DFT results

We ran PBEsol on the (101) surface of Ag2CdI4 [I-42m] (5.7 Å film) and found that its surface energy γ is 0.11 J/m^2.
We ran PBEsol on the (100) surface of CoPTe [Pmn21] (9.0 Å film) and found that its surface energy γ is 1.19 J/m^2.
When the (11-20) surface of NiGeO3 [R-3] (9.9 Å film) is calculated with r2SCAN, the surface energy γ is 1.66 J/m^2.
When the tetragonal BaCuSi (100) surface [P4/nmm] (6.2 Å thick film) is calculated with r2SCAN, the surface energy γ is 0.66 J/m^2.
We ran MACE-MPA-0 (machine-learned potential) on the (010) surface of Sc3NiZn2 [Cmmm] (13.7 Å film) and found that its surface energy γ is 1.21 J/m^2.
When the rhombohedral Pd5Ni (10-10) surface [R32] (5.4 Å thick film) is calculated with GAM (remark: doubtful: it includes the strain energy of another functional's geometry), the surface energy γ is 1.41 J/m^2.
When the tetragonal BeHg3S4 (100) surface [I-42m] (11.2 Å thick film) is calculated with r²SCAN+D3(BJ), the surface energy γ is 0.71 J/m^2.
When the (11-20) surface of InSiO3 [P-31m] (7.1 Å film) is calculated with HSE06, the surface energy γ is 0.96 J/m^2.